Simulation summary

Compound, Symmetry, Case, Theory, Remark, Result
a-InZnO (In:Zn = 1:2), -, "Zn atom (bonded to 4 O; 2.13 Å from the defect) at an O vacancy (charge +2; the missing O was bonded to 5 Zn; nearest metals Zn at 2.0 Å, Zn at 2.1 Å, Zn at 2.1 Å, Zn at 2.5 Å and Zn at 2.5 Å)", HSE06 on r²SCAN geometries, such values missed their lab check; a learned potential made the glass; includes a lasting rearrangement of the glass, ⁶⁷Zn quadrupolar coupling constant C_Q 29.3 MHz
diamond-cubic germanium, -, "V_Ge–As_Ge complex, at the measured lattice, charge 0, spin 1/2, about Cs symmetry, nucleus: Ge with 3 Ge at 2.47 to 2.55 Å, 3.52 Å from the atom with the most spin, mean of 2 alike", PBEsol on HSE06 geometries, probably depends on the cell's size; sensitive to the k-mesh; the isotropic part lacks core polarization, isotropic component of the germanium-73 hyperfine tensor -25.2 MHz; anisotropic ⁷³Ge hyperfine coupling constant b (A∥ = a + 2b) -1.59 MHz
ordered Hf₀.₅Zr₀.₅O₂, Pc, "Ti_Hf–N_O complex, polar orthorhombic phase, Hf and Zr in alternate (001) planes, charge 0, spin 1/2, on the O site with 2 Hf and 1 Zr at a mean 2.11 Å, about C1 symmetry, nucleus: N with 1 Ti at 1.94 Å, 1 Hf at 2.26 Å and 1 Zr at 2.29 Å, part of the defect and with the most spin", r²SCAN on HSE06 geometries, this charge is never the stable one; in a test radical the isotropic part was over 25% off the all-electron value, isotropic hyperfine parameter A_iso of ¹⁴N 44.5 MHz; ¹⁴N dipolar HFCC A_dip (A∥ = A_iso + 2A_dip) 36.6 MHz
the reaction Pt(CH2CHCH2)2* → Pt(CH2CHCH2)(CH2CHCH)* + H* on Si-terminated PtSi(011) (axes b < a < c) precovered with 17.7 Pt per nm², -, 1.58 nm² cell, harmonic transition-state theory on r²SCAN+rVV10//rev-vdW-DF2, "the same calculation in rev-vdW-DF2 missed its lab check on clean surfaces' barriers; the surface itself rearranges; DFT didn't follow the whole path; may be too fast, as any rise to the separated fragments isn't counted", log10 of the forward rate coefficient in s⁻¹ at 200 °C -0.2; log10 of the forward rate coefficient in s⁻¹ at 300 °C 2.1; log10 of the forward rate coefficient in s⁻¹ at 400 °C 3.6
TiSi, Pnma, "He migration by the interstitial mechanism, in the fastest direction, along [010]", PBEsol + harmonic transition-state theory on rescaled r²SCAN geometries and vibrations, not checked against measurements, "log₁₀[D(100 °C)/(m² s⁻¹)] -11.7; log₁₀[D(400 °C)/(m² s⁻¹)] -9.6; log₁₀[D(800 °C)/(m² s⁻¹)] -8.7; diffusion activation energy Q (from the slope of the Arrhenius plot at 400 °C) 0.34 eV; log10 D_0 (D_0 in m²/s, T = 400 °C) -7.0"
cerium-doped R3m InGaZnO₄ with a dopant concentration of 1.4×10²¹ cm⁻³ (11.1% of the zinc sites), -, "crystal with Ga and Zn in separate layers, periodic array of neutral dopants, at the undoped r2SCAN lattice, no spin-orbit coupling", TASK on r²SCAN geometries, the same calculation in HSE06 missed its lab check, electron optical mass 0.492 m₀; intraband plasma frequency 1.95 eV
2H-MoTe2 (P63/mmc) with As on 1.56% of the Te sites (4.1×10²⁰ cm⁻³), -, "bulk layered crystal, periodic array of neutral dopants, at the undoped r2SCAN+rVV10 lattice, no spin-orbit coupling", r²SCAN on r²SCAN+rVV10 geometries, the same calculation in HSE06 missed its lab check, "c-axis optical mass m*_opt (undoped host, rigid bands, same hole concentration) 2.65 m₀; conductivity effective mass perpendicular to c for the undoped host with rigid bands at the same hole concentration 1.06 m₀"
amorphous CaMgSi2O6, -, "reaction Ca-O + HF → Ca-F + H-O of one molecule with one Ca-O bond, at one 2.45 Å bond picked for a low product, with the attacked Ca bonded to 5 O, and the leaving O to 1 Si, 1 Mg and 1 Ca at angles of 98° and 137° to the bond", r²SCAN+rVV10, this method missed its lab check on reaction energies; a learned potential made the glass; other bonds change too; the search is unsure in glasses with a metal; the molecule falls apart with no barrier, reaction energy relative to the gas-phase molecule and the pristine glass (negative = exothermic) -1.90 eV
bare monoclinic ZrO₂(1̄11) slab, -, "one impact of a neutral 25 eV Ar atom, incident along the normal, on a line that passes 0.79 Å from O 1.2 Å below the top and 1.61 Å from Zr 1.2 Å below the top, slab at 0 K", r²SCAN molecular dynamics, "not checked against measurements; one trajectory, not a mean", number of unhealed bond breaks in the slab 0.00
amorphous Al2O3 on amorphous In3GaZn2O8, -, "O atom (bonded to 1 H at 1.00 Å, 2 In at 2.18 to 2.30 Å and 1 Al at 2.23 Å; bonded to the added H and Al; 6.7 Å into the amorphous In3GaZn2O8 from the interface) at Al on In's site with added H (charge +1; 6.9 Å into the amorphous In3GaZn2O8 from the interface) in a stack", r²SCAN ΔSCF on HSE06 geometries, atoms' shifts narrowly missed their lab check; one small model of the interface, O 1s binding energy shift relative to the average inside the defect-free amorphous In₃GaZn₂O₈ 1.56 eV
wurtzite aluminum nitride, -, "Si_Al–Mg_Al complex, charge 0, C1 symmetry, atom: the defect's Si, with 4 N as neighbours", DFT-r2SCAN, -, Einstein frequency along the stiffest axis (all other atoms fixed) 588 cm⁻¹; Einstein wavenumber along the intermediate principal axis (all other atoms fixed) 541 cm⁻¹; Einstein wavenumber along the softest principal axis (all other atoms fixed) 528 cm⁻¹
Ru5 cluster adsorbed on monolayer MoTe₂, -, lowest heaped or upright form, r²SCAN+rVV10, -, shortest Ru-Ru bond length in the cluster 2.27 Å; closest contact with a surface Te atom 2.48 Å; net Bader charge of the cluster -0.23 e; net Hirshfeld spin moment of the cluster 5.1 μB; cluster–substrate binding energy excluding the relaxation of the detached cluster (positive = bound) 6.14 eV
homogeneous gas-phase protolytic reaction between SiClI(CH₃)₂ and HI producing SiClI₂CH₃ and CH₄, -, -, transition-state theory with Eckart tunneling on CCSD(T)//ωB97X-D3(BJ), "the same calculation in ωB97M-V missed its lab check on rates; its basis overbinds saddles with such heavy atoms, so the barrier is probably too low", base-10 logarithm of the limiting high-pressure rate constant k_∞ in cm³ molecule⁻¹ s⁻¹ at 100 °C -40.9; base-10 logarithm of the limiting high-pressure rate constant k_∞ in cm³ molecule⁻¹ s⁻¹ at 200 °C -35.2; base-10 logarithm of the limiting high-pressure rate constant k_∞ in cm³ molecule⁻¹ s⁻¹ at 300 °C -31.4; base-10 logarithm of the limiting high-pressure rate constant k_∞ in cm³ molecule⁻¹ s⁻¹ at 400 °C -28.8
vitreous HfAl₂O₅, -, "reaction Al-O + H2 → Al-H + H-O of one molecule with one Al-O bond, at one 1.8 Å bond picked for a low transition state, with the attacked Al bonded to 4 O, and the leaving O to 3 Al at angles of 120° and 131° to the bond, at the transition state", r²SCAN+rVV10, a learned potential made the glass; other bonds change too, q_Bader(attacked Al) 2.49 e; atoms-in-molecules (AIM) net charge of the leaving oxygen -1.56 e; QTAIM charge of the molecule's attacking H atom -0.46 e; q_Bader(transferred H) 0.35 e
gas-phase oxidative-addition pathway from Mo(CH₂CHCHCH₂)₂ + NH₃ to MoH(CH₂CHCHCH₂)₂(NH₂), -, -, PW6B95-D3(BJ)//ωB97X-D3(BJ), the same calculation in ωB97M-V missed its lab check on activation energies, ΔH‡(298 K) relative to separated reactants on the triplet surface 72.2 kJ/mol
gas-phase ligand exchange Ru(CH3)Cp(CO)2 + AlCl3 → Ru(CH3)Cl(CO)2 + AlCpCl2, -, -, ωB97X-D3(BJ), -, d(Ru–Cl) of the new bond in the first product 2.27 Å; BO_Mayer(Ru–Cl) of the new bond in product 1 0.85; Hirshfeld charge of Ru in the first product 0.41 e; Al–C internuclear separation for the new bond in the second-listed product 2.19 Å; second-product Mayer bond order for the newly created Al–C bond 2.18; partial atomic charge of aluminum in the second product (Hirshfeld method) 0.46 e
"HfO₂ (amorphous, 6.7 surface F per nm²)", -, "surface F atom (bonded to Hf, and to Al of the adsorbate; 2.2 Å below the adsorbate-free surface's top heavy atom) beside intact adsorbed AlCl3, coverage 0.84 per nm²", PBEsol ΔSCF on r²SCAN+rVV10 geometries, "its lab check passed, but had no case like this; one small patch, and a learned potential made the glass; the surface is metastable, as it has a lower form", "E_B(F 1s) (adsorbate-free surface E_vac = 0, calibrated to one experimental line) 692.32 eV"
4H-SiC, P63mc, "Cl on C's site next to Ti on Si's site, 4H polytype, charge +2, spin 1/2, on the quasi-cubic site of C and the quasi-cubic site of Si, about Cs symmetry, nucleus: Cl with 3 Si at 2.28 to 2.31 Å and 1 Ti at 2.42 Å, part of the defect, 2.42 Å from the atom with the most spin", DD-PBE0 on HSE06 geometries, -, quadrupolar coupling constant C_Q of chlorine-35 6.88 MHz; net unpaired spin inside the atomic Voronoi polyhedron 0.032 electrons
In solute at the bcc Mo Σ5 (001) twist grain boundary, -, "substituting on the most compressed Mo site, one solute atom per 0.99 nm²", DFT-r2SCAN, this method missed its lab check, segregation energy relative to a substitutional site in bulk Mo (negative = favorable segregation) -0.21 eV
(101) surface of α-cristobalite SiO₂ with 4.9 Q³ silanols/nm², -, "band of the Si-O stretch of O bonded to La and Si (the lower in wavenumber of 2 such; one mode per cell) at the reacting site before the step La-O-H* + HfCl4 → La-O-HfCl3* + HCl (earlier: LaCp3 binds at O-H and loses Cp as CpH, then H2O replaces the grafted group's Cp with OH, releasing CpH (twice)), 1.6 nm² cell", rev-vdW-DF2, "not checked against measurements; other bonds also changed, which the equation doesn't show", per-cell infrared absorption intensity for light polarized normal to the surface 0.1 km/mol
bare alpha-Al₂O₃ (0001), -, "Cl atom (in Cl2OW; bonded to W) of reacted WOCl4 (split into Cl2OW (on Al and O) and 2 × Cl (on Al)), coverage 0.73 per nm²", r²SCAN ΔSCF on r²SCAN+rVV10 geometries, not checked against measurements; other products may be lower, "Cl 2p3/2 CLS in the initial-state approximation, relative to Cl bonded to W in isolated WOCl₄ molecules -0.87 eV"
borosilicate glass with four B to 15 Si (modelled as Si30B8O72), -, "reaction Si-O + NH3 → Si-NH2 + H-O of one molecule with one Si-O bond, at one 1.61 Å bond picked as typical, with the attacked Si bonded to 4 O, and the leaving O to 2 Si at an angle of 153° to the bond", r²SCAN on r²SCAN+rVV10 geometries, the same calculation in r2SCAN+rVV10 missed its lab check on reaction energies; the glass is a bond-switching model, reaction energy relative to the gas-phase molecule and the pristine glass (negative = exothermic) 1.08 eV
CH₃C(CH₃)N* dissociating to CH₃C(CH₂)N* + H* on Al/Cu-terminated θ-CuAl₂(101), -, -, RPBE//rev-vdW-DF2, -, activation energy (E_a) relative to the adsorbed reactant state 1.21 eV
diamond cubic silicon, Fd3̄m, "Se_Si–As_Si complex, charge 0, spin 1/2, about C3v symmetry, nucleus: Si with 4 Si at 2.36 Å, 4.46 Å from the atom with the most spin, mean of 3 alike", PBEsol on HSE06 geometries, probably depends on the cell's size, net unpaired spin inside the atomic Voronoi polyhedron 0.002 electrons